zirconium monocarbide (Fm-3m), interstitial O atom, energetically most favorable site, O from gaseous O2 dislodges C and takes its place, 6 Zr and 1 C around O, host C moved off regular sites | r²SCAN+rVV10 on rescaled r²SCAN geometries (remark: not checked against measurements) | energy of solution ΔE_sol (ZPE not included): -1.37 eV | ZPE-corrected solution energy (ZPE from r2SCAN): -1.36 eV